[PBE] palladium nickel germanide (PdNiGe2) in Pmn2_1, orthorhombic, [001] axis strained uniaxially by +1%: a-axis length = 3.547 Å, length of lattice vector b = 5.610 Å, lattice constant c = 6.146 Å, density = 8.429 g/cm^3, mean nearest-neighbour (NN) spacing = 2.441 Å, minimum first-shell coordination distance d_min of Ni = 2.452 Å
[PBEsol] AuCu3-type Pd3Sc: lowest zone-centre optic mode frequency (negative when imaginary) = 141.0 cm^-1
[r²SCAN] tin cadmium oxide (SnCdO2) in P4mm, tetragonal (remark: doubtful: it includes the strain energy of another functional's geometry): E_f = -1.11 eV per atom
[PBE+U] rutile TiO2 in P4_2/mnm, tetragonal, [001] axis strained uniaxially by -0.8% (remark: doubtful): average electron effective mass = 0.89 mₑ [experiment: unstrained TiO2 (anatase, I41/amd): electron mass 1 m_e (single crystal)]
[revPBE] Ga2In2NSb3 in R3m, rhombohedral: D(E) averaged from about 0.2 eV below to about 0.2 eV above E_F = 0.181 states/eV per atom
[PBEsol] Co3Pd3In2Bi2 in Pmm2: total magnetic moment per atom = 0.26 μ_B/atom
[PBE] HfCoNiSi2 in Cmme (remark: doubtful: it includes the strain energy of another functional's geometry): configurational energy (Cccm ordering taken as zero) = -1.625 meV/atom
[PET-OMat-S (machine-learned potential)] ordered BaSi1.5Ge0.5 in Imm2, orthorhombic: cell volume per atom = 26.5 Å3/atom
[PET-OMAD-S (machine-learned potential)] Ga2AlP3 in Imm2, +2.25% shear strain between [001] and [100]: E_strained − E_unstrained = 1.842 meV/atom, shear stress τ = 1.296 GPa
[PBEsol] ordered PbGe0.5Si0.5O4 in Cmm2, orthorhombic: bulk modulus B = 178 GPa
[HSE06@PBE] ordered In0.5Al0.5P0.5As0.5 in P3m1, trigonal, -2.4% (0001) biaxial strain: theoretical band gap E_g = 1.23 eV
[MACE-MPA-0 (machine-learned potential)] Co-Ni-Cu compound CoNi2Cu in Cmmm, orthorhombic: lowest zone-centre optic mode frequency (negative when imaginary) = 117.4 cm^-1
[PBE] CrHf3C2N2 in P4mm, tetragonal: E_f = -1.06 eV per atom
[AM05] ScLaSi2O7 in C2, monoclinic: theoretical band gap E_g = 4.60 eV
[PET-OMat-S (machine-learned potential)] lutetium scandium gallium nitride (LuScGa6N8) in C2/m, monoclinic: lowest zone-centre optic mode frequency (negative when imaginary) = -158.8 cm^-1
[PET-OMAD-S (machine-learned potential)] cubic spinel In2ZnO4, [110] axis strained uniaxially by +2%: E_strained − E_unstrained = 2.305 meV/atom, tension-positive uniaxial stress = 2.960 GPa